Computed values

Within LAK on r²SCAN geometries, an O atom (bonded to 4 In; 2.53 Å from the defect) at an O vacancy holding one H (charge -1; as H on metal; the missing O was bonded to 3 In; nearest metals In at 1.4 Å, In at 1.9 Å, In at 2.3 Å, In at 3.1 Å and In at 3.8 Å) in In2O3 (amorphous) (remark: such values missed their lab check; a learned potential made the glass; metals trap two of the electrons, and in HSE06 such forms are almost never as stable as charge +1) is found to have a quadrupole coupling C_Q of ¹⁷O of -0.81 MHz.

Within scalar-relativistic ωB97M-V, an isolated pair of neutral As and Cs atoms (lowest electronic state found, spin-unrestricted) (remark: unlike r2SCAN's) is found to have a net number of unpaired spins (0.45 Å apart) of 2.

A germanium substitutional on arsenic in As2Se3 (diarsenic triselenide) (space group C2/m) (at the 4i position with 6 Se nearest neighbours at 2.68 Å on average) was studied in DD-RSH-CAM (remark: a further charge may be stable; this method missed its lab check), where its highest stable charge equals 1 e and its lowest stable charge equals -1 e.

An O atom (bonded to 3 In and 1 Ga; 2.75 Å from the defect) at an O vacancy (charge 0; the missing O was bonded to 2 In, 1 Ga and 1 Zn; nearest metals Ga at 1.7 Å, In at 2.0 Å, In at 2.2 Å, Zn at 2.2 Å and Zn at 3.1 Å) in a-InGaZnO (In:Ga:Zn = 2:1:1) was studied in HSE06 on r²SCAN geometries (remark: such values missed their lab check; a learned potential made the glass; it may ionize in a larger cell), where its quadrupole coupling C_Q of ¹⁷O equals -2.17 MHz.